crystal & space group & case & theory & result \\
\hline
SrMgPF & P4/nmm & - & hybrid DFT (HSE06) & theoretical min. direct gap 2.490 eV \\
Pb6CdSnSe8 & P2/m & -0.5% uniaxial strain along [100] & hybrid DFT (HSE06) & theoretical min. direct gap 0.480 eV; energy relative to the unstrained structure 0.135 meV per atom; tension-positive uniaxial stress -0.281 GPa \\
Zn2OCl2 & Fddd & +1.5% uniaxial strain along [001] & r2SCAN0 & theoretical electronic band gap 4.97 eV \\
USbBi & P4/nmm & +1.2% biaxial strain in the (100) plane & DFT (PBEsol) & lattice parameter c 8.749 Å; ρ_calc 11.47 g/cm3; ⟨dNN⟩ 3.083 Å; shortest center-to-vertex distance in the Bi coordination polyhedron 3.069 Å; d_max from Bi to its first coordination shell 3.807 Å; strain component in the direction normal to (100) -1.391 % \\